Within r2SCAN+rVV10, orthorhombic AgIn2Ni (Pmm2, No. 25) (at 16 GPa) is found to have a density of states within about 0.2 eV of the Fermi level of 0.345 states/eV per atom and a mean Fermi velocity of 7.902 10⁵ m/s.
Within MACE-MPA-0 (machine-learned potential), Cd3In2SnO8 (Cm) is found to have a formation energy of -1.5 eV/atom.
Within PBE, monoclinic Ge4NiPdPt2 (Pm, No. 6) (-3% uniaxial strain along [001]) is found to have a density of states within about 0.2 eV of the Fermi level of 0.288 states/eV per atom, an energy relative to the unstrained cell of 5.208 meV/atom and a uniaxial stress, positive in tension of -3.303 GPa.
orthorhombic BaO6PbZr2 (Pmm2, No. 25) (+3% uniaxial strain along [001]) was studied in LDA, where its calculated smallest direct gap equals 3.685 eV.
HfZr2GeO8 (Cm) was studied in SCAN (remark: doubtful), where its hole mass (harmonic mean over directions) equals 7.714 m_e.
hexagonal zinc telluride (P6_3mc, No. 186) (at 4 GPa) was studied in PBEsol, where its change in volume equals -6.558 %.
tetragonal AsBaFe2P (I4mm, No. 107) (-1.5% biaxial strain in the (110) plane) was studied in SCAN, where its density of states within about 0.2 eV of the Fermi level equals 0.526 states/eV per atom, its energy relative to the unstrained cell equals 5.567 meV/atom and its mean in-plane stress, positive in tension equals -3.134 GPa.
Within PBE, ScFe6Al6 (Immm) is found to have a largest spin moment on one atom of 1.820 μB.